Calculated properties

crystal, case, theory, remark, Arrhenius activation energy of molecular desorption at 250 °C [eV], log10 of the prefactor of molecular desorption in s⁻¹ at 250 °C, base-10 logarithm of the rate constant for desorption of the intact molecule in s⁻¹ at 150 °C, base-10 logarithm of the rate constant for desorption of the intact molecule in s⁻¹ at 250 °C, base-10 logarithm of the rate constant for desorption of the intact molecule in s⁻¹ at 350 °C
"methylated amorphous SiO2 as a model for SiOCH, with 2.8 Si–CH3 nm⁻² and 1.4 OH nm⁻²", "bis(ethylcyclopentadienyl)ruthenium adsorbed on a full inhibitor layer of butyltrihydroxysilane (bound by Si(nBu)(OH)3 → SiC4H11O3* + H*; 2.8 per nm²), less one molecule per cell,, slab cell with a surface area of 1.45 nm²", transition-state theory on r²SCAN+rVV10, not checked against measurements; one patch of a glass that a learned potential made; the slab may have a lower form; with estimated vibrations, 0.79, 18.2, 8.8, 10.7, 11.9